Calculated properties

amorphous In-Ga-Zn oxide (In:Ga:Zn = 5:1:6), In atom (with a share of the trapped electrons; neighbours O at 2.18, 2.19 and 2.21 Å; nearest metal Zn at 2.62 Å; 5.62 Å from the defect) at interstitial H (charge -1; as a hydroxyl; nearest metals Zn at 2.3 Å, Zn at 2.3 Å, Zn at 2.5 Å, In at 2.6 Å and Ga at 2.7 Å) by LAK ΔSCF on r2SCAN geometries (remark: not checked against measurements; a learned potential made the glass; it may ionize in a larger cell; metals trap two of the electrons, and in HSE06 such forms are almost never as stable as charge +1; includes a lasting rearrangement of the glass; without the cell's charged background, about 0.2 eV higher per unit of positive charge) → core-level In 3d binding-energy shift (relative to its element's mean in the defect-free film) -0.59 eV
amorphous indium gallium zinc oxide with an atomic ratio of In:Ga:Zn = 2:1:2, In atom (neighbours O at 2.12, 2.14, 2.20 and 2.38 Å; H at 1.74 Å; nearest metal Zn at 3.10 Å; 1.74 Å from the defect) at an O vacancy holding one H (charge -1; as H on metal; the missing O was bonded to 3 In; nearest metals In at 2.1 Å, In at 2.1 Å, In at 2.2 Å, Ga at 3.3 Å and In at 3.3 Å) by HSE06 ΔSCF on r2SCAN geometries (remark: not checked against measurements; a learned potential made the glass; metals trap two of the electrons, and in HSE06 such forms are almost never as stable as charge +1; without the cell's charged background, about 0.2 eV higher per unit of positive charge) → core-level In 3d binding-energy shift (relative to its element's mean in the defect-free film) -0.12 eV
amorphous InGaZnO4 of low density (4.75 g/cm³), In atom (with a share of the trapped electrons; neighbours O at 2.02, 2.20 and 2.24 Å; nearest metal In at 2.77 Å; 2.14 Å from the defect) at an O vacancy holding one H (charge -1; as H on metal; the missing O was bonded to 2 In and 1 Zn; nearest metals In at 2.1 Å, In at 2.1 Å, Zn at 2.2 Å, Zn at 2.7 Å and Zn at 3.6 Å) by r2SCAN ΔSCF (remark: not checked against measurements; a learned potential made the glass; metals trap two of the electrons, and in HSE06 such forms are almost never as stable as charge +1; without the cell's charged background, about 0.2 eV higher per unit of positive charge) → core-level In 3d binding-energy shift (relative to its element's mean in the defect-free film) 0.00 eV
amorphous indium gallium zinc oxide with an atomic ratio of In:Ga:Zn = 2:1:3, In atom (neighbours O at 1.99, 2.02, 2.12, 2.18 and 2.56 Å; nearest metal Zn at 3.20 Å; 2.36 Å from the defect) at an O vacancy (charge +2; the missing O was bonded to 1 In, 1 Ga and 2 Zn; nearest metals Zn at 2.1 Å, Zn at 2.1 Å, In at 2.4 Å, Ga at 2.6 Å and In at 3.0 Å) by HSE06 ΔSCF on r2SCAN geometries (remark: not checked against measurements; a learned potential made the glass; without the cell's charged background, about 0.2 eV higher per unit of positive charge) → core-level In 3d binding-energy shift (relative to its element's mean in the defect-free film) -0.05 eV
amorphous indium gallium zinc oxide with an atomic ratio of In:Ga:Zn = 3:1:1, In atom (neighbours O at 2.11, 2.13, 2.16, 2.16, 2.17 and 2.33 Å; nearest metal Zn at 3.11 Å; 2.46 Å from the defect) at interstitial H (charge +1; as a hydroxyl; nearest metals In at 2.4 Å, In at 2.5 Å, In at 2.6 Å, Ga at 3.1 Å and In at 3.1 Å) by HSE06 ΔSCF on r2SCAN geometries (remark: not checked against measurements; a learned potential made the glass; without the cell's charged background, about 0.2 eV higher per unit of positive charge) → core-level In 3d binding-energy shift (relative to its element's mean in the defect-free film) 0.03 eV
amorphous In-Ga-Zn oxide (In:Ga:Zn = 4:2:3), random atom, defect-free by LAK ΔSCF on r2SCAN geometries (remark: not checked against measurements; a learned potential made the glass) → core-level In 3d binding-energy shift (relative to its element's mean in the defect-free film, mean over 12 sites) -0.02 eV, core-level In 3d binding-energy shift (relative to its element's mean in the defect-free film, lowest of 12 sites) -0.50 eV, core-level In 3d binding-energy shift (relative to its element's mean in the defect-free film, highest of 12 sites) 0.34 eV, scatter (1σ) of the core-level In 3d binding-energy shift (over 12 sites) 0.26 eV, core-level In 3d binding-energy shift (relative to its element's mean in the defect-free film, mean over the 5 sites where it's bonded to 5 O) 0.10 eV, core-level In 3d binding-energy shift (relative to its element's mean in the defect-free film, mean over the 7 sites where it's bonded to 6 O) -0.10 eV
amorphous indium gallium zinc oxide with an atomic ratio of In:Ga:Zn = 1:1:2, In atom (with a share of the trapped electrons; neighbours O at 2.15, 2.16 and 2.24 Å; nearest metal In at 2.87 Å; 3.95 Å from the defect) at interstitial H (charge -1; as a hydroxyl; nearest metals Zn at 2.5 Å, Zn at 2.6 Å, Ga at 2.9 Å, In at 3.4 Å and Ga at 3.5 Å) by LAK ΔSCF on r2SCAN geometries (remark: not checked against measurements; a learned potential made the glass; metals trap two of the electrons, and in HSE06 such forms are almost never as stable as charge +1; without the cell's charged background, about 0.2 eV higher per unit of positive charge) → core-level In 3d binding-energy shift (relative to its element's mean in the defect-free film) -0.30 eV
amorphous indium gallium oxide with an atomic In:Ga ratio of 1:2, In atom (neighbours O at 2.11, 2.16, 2.19, 2.19, 2.20 and 2.27 Å; nearest metal Ga at 3.12 Å; 2.08 Å from the defect) at an O vacancy (charge +2; the missing O was bonded to 2 In and 2 Ga; nearest metals In at 2.1 Å, Ga at 2.4 Å, Ga at 2.5 Å, In at 2.5 Å and Ga at 3.6 Å) by HSE06 ΔSCF on r2SCAN geometries (remark: not checked against measurements; a learned potential made the glass; without the cell's charged background, about 0.2 eV higher per unit of positive charge) → core-level In 3d binding-energy shift (relative to its element's mean in the defect-free film) -0.07 eV